[DFT-PBEsol] Pd2TiHf3 (P4mm): volume = 18.0 Å³ per atom
[DFT-r2SCAN] 2H-CuAlO2 (P63/mmc), -2% biaxial strain in the (11-20) plane: calculated band gap = 2.49 eV
[r2SCAN+rVV10] Mo2SnS2Se4 (P3m1): formation energy = -0.55 eV per atom
[rev-vdW-DF2] AuPdSrSi2 (I-4m2): density of states within about 0.2 eV of the Fermi level = 0.447 states/eV per atom
[DFT-PBEsol] InGaBAlP4 (Pm): highest zone-centre vibration of the computed cell = 624.9 cm⁻¹, energy of mixing from InGa2AlP4 and InB2AlP4 in the Pm structure = 16.72 meV/atom
[DFT-r2SCAN] Mg2SnO4 (Pbam): lowest optical phonon at the zone centre (negative if imaginary) = 111.5 cm⁻¹, mean lattice thermal conductivity at 300 K = 10.53 W/(m K), mean lattice thermal conductivity at 300 K with a single isotope of each element = 10.73 W/(m K)
[PET-MAD-S 1.6 (machine-learned potential)] Ba2SrHf2O7 (I4/mmm) (remark: without LO-TO splitting): highest zone-center phonon = 743 cm⁻¹
[RS-DDH] ZrK2TeO6 (Fm-3m): calculated smallest direct gap = 4.937 eV
[DFT-PBEsol] PdCoP (P4/nmm): phonon-limited resistivity at 300 K = 23.6 μΩ cm
[MS1] CaBiSbTiO6 (R3): electron effective mass = 1.62 electron masses
[PET-OMAD-S (machine-learned potential)] CdRbAsBr3Cl3 (P1), at the lattice parameters of RbCdSbBr3Cl3: lowest optical phonon at the zone centre (negative if imaginary) = 27.05 cm⁻¹
[PET-OMat-S (machine-learned potential)] Al3B2As5 (Imm2): volume = 19.4 Å³ per atom